Computed values

fivefold site on the (01-12) surface of GaF3, reaction Ga(OH)2* + F* → Ga vacancy + GaF(OH)2(g) at a top Ga atom (originally bonded to 5 F), 2.01 nm² surface cell
functional: ωB97M-V//r2SCAN+rVV10
remark: not checked against measurements
desorption energy of the etch product: 5.29 eV

F-covered monoclinic ZrO2(-111), 18.0 F atoms/nm², reaction Zr(CF3COO)2* + 2 F* → Zr vacancy + ZrF2(CF3COO)2(g) at a top Zr atom (originally bonded to 6 F; already out on the surface, 6.4 Å from its lattice site), 1.33 nm² supercell with the surface rebuilt
functional: HSE06-D3(BJ)//r2SCAN+rVV10
remark: not checked against measurements; the surface has many rebuilt forms, and lower ones may exist; the surface is metastable, as it has a lower form
desorption energy of the etch product: 3.64 eV

CuCl(110) surface, reaction Cu(OCH3)* → Cu vacancy + Cu(OCH3)(g) at a top Cu atom (originally bonded to 3 Cl), 1.60 nm² surface cell
functional: r2SCAN+rVV10
remark: not checked against measurements; the whole slab distorted, so it may not be the real surface
desorption energy of the etch product: 3.41 eV

β-ZrF4(-111), reaction Zr(Me2amd)3* + F* → Zr vacancy + ZrF(Me2amd)3(g) (Me2amd = N,N'-dimethylacetamidinate) at a top Zr atom (originally bonded to 6 F), 1.80 nm² cell
functional: r2SCAN+rVV10
remark: not checked against measurements
desorption energy of the etch product: 3.11 eV

clean bixbyite Y2O3(111), reaction YCl3(CH3CN)2* + 3 H* (on O) → Y vacancy holding 3 H + YCl3(CH3CN)2(g) at a top Y atom (originally bonded to 5 O), 1.94 nm² surface cell
functional: r2SCAN+rVV10
remark: not checked against measurements; a state may be metastable
desorption energy of the etch product: 6.00 eV

α-AlF3(11-20), reaction AlI* + 2 F* → Al vacancy + AlF2I(g) at a top Al atom (originally bonded to 5 F), 1.39 nm² cell
functional: ωB97M-V//r2SCAN+rVV10
remark: not checked against measurements
desorption energy of the etch product: 4.07 eV

SnF4(001) surface, reaction Sn(tfac)* + 3 F* → Sn vacancy + SnF3(tfac)(g) (tfac = trifluoroacetylacetonate) at a top Sn atom (originally bonded to 6 F), 1.65 nm² surface cell
functional: rev-vdW-DF2//r2SCAN+rVV10
remark: not checked against measurements
desorption energy of the etch product: 3.28 eV

bare (100) facet of CoO, reaction Co(CH3COO)2* + 2 H* (on O) → Co vacancy holding 2 H + Co(CH3COO)2(g) at a top Co atom (originally bonded to 5 O), 1.42 nm² surface cell
functional: HSE06-D3(BJ)//r2SCAN+rVV10
remark: not checked against measurements; a structure isn't fully relaxed; another spin state is close in energy
desorption energy of the etch product: 3.05 eV

FeCl2(10-14) surface, reaction Fe(NH3)* + 2 Cl* → Fe vacancy + FeCl2(NH3)(g) at a top Fe atom (originally bonded to 5 Cl), 1.50 nm² surface cell
functional: HSE06-D3(BJ)//r2SCAN+rVV10
remark: not checked against measurements; includes a rearrangement of the surface; the vacancy's form may be peculiar to r2SCAN+rVV10
desorption energy of the etch product: 3.38 eV

MnCl2(10-14) surface, reaction Mn(NMe2)* + Cl* → Mn vacancy + MnCl(NMe2)(g) at a top Mn atom (originally bonded to 5 Cl), 1.58 nm² surface cell
functional: rev-vdW-DF2//r2SCAN+rVV10
remark: not checked against measurements
desorption energy of the etch product: 2.56 eV

ZrF4 in the amorphous phase, reaction Zr(NMe2)* + 3 F* → Zr vacancy + ZrF3(NMe2)(g) at a top Zr atom (originally bonded to 6 F), 1.39 nm² surface cell
functional: RPBE//r2SCAN+rVV10
remark: not checked against measurements; one site of one small amorphous model
desorption energy of the etch product: 1.54 eV

adatom-bearing Ni(111), reaction Ni(CO)4* → Ni(CO)4(g) at the added Ni atom (originally bonded to 3 Ni), 1.30 nm² surface cell
functional: r2SCAN+rVV10
remark: not checked against measurements; a state may be metastable
desorption energy of the etch product: 3.02 eV

(0001) surface of fluorinated α-Al2O3, 10.2 F atoms/nm², reaction Al(N2H4)2* + 3 F* → Al vacancy + AlF3(N2H4)2(g) at a top Al atom (originally bonded to 3 F and 3 O), 1.37 nm² supercell with the surface rebuilt
functional: RPBE//r2SCAN+rVV10
remark: not checked against measurements; a state may be metastable; the surface has many rebuilt forms, and lower ones may exist
desorption energy of the etch product: 3.04 eV

LaF3(0001) surface, reaction La(tfac)2* + F* → La vacancy + LaF(tfac)2(g) (tfac = trifluoroacetylacetonate) at a top La atom (originally bonded to 9 F), 1.33 nm² surface cell
functional: HSE06-D3(BJ)//r2SCAN+rVV10
remark: not checked against measurements; a state may be metastable
desorption energy of the etch product: 5.39 eV

fluorinated anatase TiO2 (101) slab with 10.3 F atoms per square nanometre, reaction Ti(HCOO)3* + F* → Ti vacancy + TiF(HCOO)3(g) at a top Ti atom (originally bonded to 4 O and 2 F), 1.16 nm² surface cell
functional: r2SCAN+rVV10
remark: not checked against measurements
desorption energy of the etch product: 3.45 eV

CoF2(110) surface, reaction Co(CH3)2* → Co vacancy + Co(CH3)2(g) at a top Co atom (originally bonded to 5 F), 1.25 nm² surface cell
functional: rev-vdW-DF2//r2SCAN+rVV10
remark: not checked against measurements; its electronic state is in doubt
desorption energy of the etch product: 1.85 eV

(010) YF3 with one additional YF3 unit, reaction Y(acac)2* + F* → YF(acac)2(g) at the added Y atom (originally bonded to 6 F), 1.66 nm² surface cell
functional: HSE06-D3(BJ)//r2SCAN+rVV10
remark: not checked against measurements
desorption energy of the etch product: 2.48 eV